Crystal; System; Functional; e²qQ/h of ²⁷Al [MHz]; net unpaired spin inside the atomic Voronoi polyhedron [electrons]
alpha-aluminum oxide; F_O-Hf_Al, charge +1, spin 1/2, about C1 symmetry, nucleus: Al with 6 O at 1.81 to 1.99 Å, 3.55 Å from the atom with the most spin; r2SCAN on HSE06 geometries; -4.46; 0.005
w-aluminum nitride; O_N-Si_Al, charge -1, spin 1/2, about Cs symmetry, nucleus: Al with 4 N at 1.86 to 1.89 Å, 3.04 Å from the atom with the most spin, mean of 2 alike; PBEsol on HSE06 geometries; 2.10; 0.006